{"formula": "triclinic AsIn₃Se₄Zn", "sg": "P1, triclinic", "case": "P1 order with 39% unlike pairs", "xc": "PBEsol+D3", "remark": "doubtful: it includes the strain energy of another functional's geometry", "energy relative to the P1 ordering with 50% unlike pairs [meV per atom]": 11.97}
{"formula": "Ni2BrCl3", "sg": "P-1", "case": "P-1 order with 43% unlike pairs", "xc": "SevenNet-0 (machine-learned potential)", "remark": "doubtful: it includes the strain energy of another functional's geometry", "energy relative to the P1 ordering with 50% unlike pairs [meV per atom]": -2.468}